Task: estimate the DFT (r2SCAN) result for In2Sn [P6_3/mmc, no. 194].
Answer: energy of formation 0.07 eV per atom